DFT results

| crystal | system | theory | remark | stable charge with the Fermi level at the VBM of amorphous HfO2 [e] | stable charge with the Fermi level at the CBM of amorphous HfO2 [e] |
|---|---|---|---|---|---|
| missing O atom near the interface of amorphous HfO2 with amorphous Al2O3 | 5.5 Å into the amorphous HfO2 from interface 1 | TASK | one site in one model; shallow levels aren't counted; a lower structure may be missing | 2 | 0.00 |
| an O vacancy with added 2 H near the interface of amorphous HfO2 on amorphous SiO2 | 1.5 Å into the amorphous SiO2 from interface 1 | HSE06 | one site in one model; shallow levels aren't counted; the passivant doesn't stay bonded at the defect; includes a wider rearrangement of the stack; its depth differs with its charge | 4 | 0.00 |